At the PW6B95-D3(BJ)//ωB97X-D3(BJ) level, the gas-phase reaction between IrH(PF3)4 and atomic Cl yielding Ir(PF3)4 and HCl by abstraction (remark: the same calculation in ωB97M-V missed its lab check on activation energies; strong spin-orbit coupling is left out) shows an enthalpy of the doublet transition state relative to the separated reactants at 298 K of -52.4 kJ/mol.

At the HSE level, iron on the gallium site next to hafnium on the gallium site in beta-Ga2O3 (C2/m, monoclinic) (charge +1, spin 5/2, on the Ga site with 6 O at a mean 2.00 Å and the Ga site with 6 O at a mean 2.00 Å, about C1 symmetry, nucleus: O with 3 Ga at 1.87 to 2.09 Å and 1 Fe at 2.05 Å, 2.05 Å from the atom with the most spin) shows an isotropic ¹⁷O hyperfine constant A_iso of -10.6 MHz, a ¹⁷O anisotropic HFCC A_aniso (A∥ = A_iso + 2A_aniso) of -2.90 MHz, an oxygen-17 quadrupole coupling constant (QCC) of -2.55 MHz, an EFG asymmetry parameter η of 0.29, a net spin within the atom's Voronoi cell of 0.090 electrons and a s-orbital spin population in the atom's PAW sphere of 0.006 electrons.

At the transition-state theory on rev-vdW-DF2//r2SCAN+rVV10 level, the reaction Ge-H* + BCl3 → Ge-Cl* + BHCl2 (ligand's swap with surface hydrogen) on Ge(100)-(2×1), with one H on each dimer atom (1.28 nm² cell) (remark: not checked against measurements) shows a log10 of the number of barrier crossings per second per free site from the gas at 1 Torr, 100 °C of -1.0, a log10 of the number of barrier crossings per second per free site from the gas at 1 Torr, 200 °C of -0.5, a log10 of the number of barrier crossings per second per free site from the gas at 1 Torr, 300 °C of -0.1, a log10 of the number of barrier crossings per second per free site from the gas at 1 Torr, 400 °C of 0.2, a base-10 logarithm of the rate constant (s⁻¹) at 100 °C, with the adsorbed state as the initial state of 7.1 and a base-10 logarithm of the rate constant (s⁻¹) at 200 °C, with the adsorbed state as the initial state of 8.3.

According to binary-encounter-Bethe (BEB) theory on G0W0 levels//ωB97X-D3(BJ), gaseous RuHF2 (name: difluorohydridoruthenium) (remark: not checked against measurements) has a total electron-impact ionization cross section Q_ion(12 eV) of 0.106 Å², a total electron-impact ionization cross section Q_ion(15 eV) of 0.668 Å², a total electron-impact ionization cross section Q_ion(20 eV) of 2.33 Å², a total electron-impact ionization cross section Q_ion(30 eV) of 4.79 Å², a total electron-impact ionization cross section Q_ion(50 eV) of 7.04 Å² and a total electron-impact ionization cross section Q_ion(70 eV) of 7.86 Å².

According to HSE06 (relaxed in HSE06), interstitial H in amorphous In-Ga-Zn oxide (In:Ga:Zn = 5:1:6) (162-atom sample no. 1, Fermi level at the conduction band minimum, against ½H2) (remark: a learned potential made the glass; the activation energy is too high, to judge by measurements) has an E_form,min + E_mig (long-range), charge +1 of -0.08 eV.

At the r2SCAN molecular dynamics level, one impact of a neutral 35 eV Ar atom on structurally reorganized variant of NH2- and NH-bearing amorphous Si3N4 (incident along the normal, aimed at a point 0.1 Å from the highest Si atom, on a line that passes 0.60 Å from H 0.7 Å above the top and 0.66 Å from N at the top, slab at 0 K) (remark: not checked against measurements; a longer run might end differently; one trajectory, not a mean; a learned potential made the glass) shows a broken-bond count in the slab among the atoms that remain, after relaxation of 3 and a newly formed bond count in the slab among the atoms that remain, after relaxation of 6.

At the level of a mean-field microkinetic model on RPBE//rev-vdW-DF2 (worse than guessing on published processes), the thermal Ru(cymene)(chd)/O3/H2 ALD process for Ru on Ru(10-11) (doses: 10 Pa for 2 s then 100 Pa for 10 s then 100 Pa for 10 s, with 5 s purges, chd: 1,3-cyclohexadiene, cymene: p-cymene) (remark: this model missed its lab check; the model has no sink for the precursor's carbon, so any that stays limits growth; saturation is unsure, as dense layers rebuild the surface; no growth of Ru; that may be false, as this functional puts deposition too far uphill) shows a net Ru atom uptake per ALD cycle at 100 °C of 0.00 atoms/nm² and a net Ru atom uptake per ALD cycle at 200 °C of 0.00 atoms/nm².

At the RPBE//rev-vdW-DF2 level, atomic Cl adsorbed on Si-terminated CoSi2(111) precovered with 5.4 N per nm² (1.12 nm² cell) (remark: the same calculation in rev-vdW-DF2 missed its lab check on clean surfaces; the surface itself rearranges; the layer rearranges into a lower form than its reference; may include a further rebuilding of the surface; the layer is metastable) shows an Ead (negative = bound) of -2.89 eV and a coverage-induced change in adsorption energy from the clean surface (positive if weaker) of -0.14 eV.